Compound; Space group; Case; Functional; Result
orthorhombic IrIn5; Pmma; neutral Va_In center (site 1 of 4), supercell size: 24 atoms; HISS; D(E) averaged from about 0.4 eV below to about 0.4 eV above E_F 0.367 states/eV per atom
SrLa2Ag2Al7; C2/m; Cd substituting for Ag, 1 in 6; HSE06; D(E) averaged from about 0.4 eV below to about 0.4 eV above E_F 0.342 states/eV per atom
In5BN3P3; P3m1; -; LDA; D(E) averaged from about 0.4 eV below to about 0.4 eV above E_F 0.101 states/eV per atom
WIr2Al; P4/mmm; -; PBEsol; "D(E) averaged from about 0.4 eV below to about 0.4 eV above E_F 0.299 states/eV per atom; G_VRH 180.0 GPa; E_Hill 449.8 GPa; elastic stiffness constant C11 602.3 GPa; elastic stiffness constant C12 128.9 GPa; elastic stiffness constant C13 199.6 GPa"
tetragonal DyNi2P2; I4/mmm; -; HISS; "D(E) averaged from about 0.4 eV below to about 0.4 eV above E_F 0.220 states/eV per atom; spin polarisation in the vicinity of the Fermi level 1.77 %; largest local spin magnetic moment μ_spin 5.030 Bohr magnetons"
tetragonal TiW2Mn; P4/nmm; -; r²SCAN; D(E) averaged from about 0.4 eV below to about 0.4 eV above E_F 0.556 states/eV per atom
orthorhombic Sn3Ge5; Pmm2; -; LDA; D(E) averaged from about 0.4 eV below to about 0.4 eV above E_F 0.086 states/eV per atom
V4MoRh5; P4/mmm; Ti substituting for V (site 1 of 2), 12.5% Ti; r2SCAN-L; D(E) averaged from about 0.4 eV below to about 0.4 eV above E_F 1.060 states/eV per atom
orthorhombic RhSi2; Cmce; neutral Si_i center, supercell size: 48 atoms; HSE06; D(E) averaged from about 0.4 eV below to about 0.4 eV above E_F 0.212 states/eV per atom
L11 PtCu; R-3m; Li_Cu center, 1/16 substitution; PBEsol; D(E) averaged from about 0.4 eV below to about 0.4 eV above E_F 0.529 states/eV per atom
Pb2Sn3HgTe6; P-1; Ga substituting for Pb, 1 in 6; PBEsol; D(E) averaged from about 0.4 eV below to about 0.4 eV above E_F 0.350 states/eV per atom
orthorhombic Ca3Pt3Cu; Cmcm; Au_Cu center, 1/6 substitution; optPBE-vdW; D(E) averaged from about 0.4 eV below to about 0.4 eV above E_F 0.411 states/eV per atom
rhombohedral TiMo2Si2C5; R3m; Ta_Ti center, 1/4 substitution; r²SCAN; D(E) averaged from about 0.4 eV below to about 0.4 eV above E_F 0.355 states/eV per atom
Nb3In; P4/mmm; Ga substituting for In, 1 in 8; optB88-vdW; D(E) averaged from about 0.4 eV below to about 0.4 eV above E_F 0.690 states/eV per atom
IrCo3Ni; Cm; -; GAM; "D(E) averaged from about 0.4 eV below to about 0.4 eV above E_F 1.221 states/eV per atom; spin polarisation in the vicinity of the Fermi level -64.08 %; largest local spin magnetic moment μ_spin 1.953 Bohr magnetons"
(100)-oriented orthorhombic IrIn3 surface; Pnma; 11.2 Å thick film; SG4; D(E) averaged from about 0.4 eV below to about 0.4 eV above E_F 0.480 states/eV per atom